DFT (PBEsol) predicts that WSiAs in P4/nmm has an E_form of -0.1 eV atom⁻¹.
DFT (PBEsol) predicts that In3P2Sb in Imm2 has an E_form of -0.1 eV atom⁻¹.
DFT (PBEsol) predicts that defect chalcopyrite CdGa₂Te₄ has an E_form of -0.3 eV atom⁻¹.
DFT (PBE) gives KInS₂ in R-3m an E_form of -0.9 eV atom⁻¹.
DFT (PBEsol) predicts that MgInAlO₄ in R3m has an E_form of -2.5 eV atom⁻¹.
DFT (PBEsol) predicts that Sr₃Ga₃SiGe₂H₃ in R3 has an E_form of -0.5 eV atom⁻¹.
SevenNet-l3i5 (machine-learned potential) predicts that TiMoN₂ in P-6m2 has an E_form of -1.0 eV atom⁻¹.
DFT (PBEsol) predicts that ZrVGe₂ in P4/mmm has an E_form of -0.3 eV atom⁻¹.
PET-MAD-S 1.6 (machine-learned potential) gives ordered Sr₀.₇₅Ca₀.₂₅S in Pm-3m an E_form of -2.5 eV atom⁻¹.
rev-vdW-DF2 predicts that MgGeN2 in R-3m (remark: doubtful: it includes the strain energy of another functional's geometry) has an E_form of -0.4 eV atom⁻¹.
DFT-LDA gives AgNi₂Sn in Fm-3m an E_form of -0.1 eV atom⁻¹.
DFT (PBEsol) predicts that LiBeP in P4/nmm has an E_form of -0.6 eV atom⁻¹.